Task: estimate the r²SCAN result for Na₃FeO₂ (sodium iron oxide) in C2/m.
Answer: volume 17.9 Å³/atom

Task: estimate the r²SCAN result for CuMnInSe₃ (copper manganese indium selenide) in Cm.
Answer: calculated energy band gap 0.57 eV

Task: estimate the r²SCAN result for CsV2O5 in P21/m.
Answer: bulk elastic modulus 39 GPa

Q: What does HSE06 give for Bi₂O₂Se in Pnma?
A: The calculated energy band gap is 2.07 eV.

Task: estimate the r²SCAN result for Co2Ta9S6 in P-62m.
Answer: largest atomic magnetic moment 0.96 μ_B, saturation magnetisation μ_0M_s 0.00 T, absolute value of the spin polarization at EF 0.0 % and E(lowest non-FM order) − E(FM) -68 meV per magnetic atom

Q: What does r²SCAN give for Na₂MgSiO₄ in Pc?
A: The volumetric mass density is 2.68 g/cm3 and the cohesive energy Ec is 5.16 eV/atom.

Q: What does PBE give for K3TaTe4 in Cmc21?
A: The volumetric mass density is 4.09 g/cm3 and the cohesive energy Ec is 3.34 eV/atom.

Task: estimate the HSE06 with spin-orbit coupling result for Cs₂PtP₂ (cesium platinum phosphide) in Cmcm.
Answer: calculated energy band gap 1.66 eV

Task: estimate the r2SCAN+U result for Ba2FeAuO6 in Fm-3m.
Answer: E_form -1.80 eV/atom

Q: What does PBEsol+DMFT at 600 K, paramagnetic give for Ba₂CrO₄ (barium chromium oxide) in Pnma (double counting: following, kelvin: 600)?
A: The Eg (DMFT, paramagnetic) is 1.4 eV, the largest persistent on-site moment along one axis in the paramagnetic DMFT solution is 1.9 μ_B and the largest equal-time local moment ⟨m_z²⟩^(1/2) from dynamical mean-field theory (DMFT) is 2.24 μ_B.

Q: What does HSEsol give for Ca₂MgSe₃ (calcium magnesium selenide) in I4/mmm?
A: The volume is 23.8 Å³/atom.

Q: What does PBEsol give for BaBeSi₂Te₆ in P1?
A: The volume is 30.5 Å³/atom.

Q: What does r²SCAN give for Fe3Ni in Fm-3m?
A: The rigidity modulus is 91 GPa and the Young modulus is 235 GPa.

Task: estimate the r2SCAN+D4 result for P₂O₂F₄ in P1̄.
Answer: calculated lowest direct bandgap 5.58 eV

Q: What does r²SCAN give for Si₂O₃Br₂ in P4̄?
A: The volume is 28.9 Å³/atom.

Q: What does r²SCAN give for Ba2AgSb in Fm-3m?
A: The magnetic moment per atom is 0.00 μB per atom.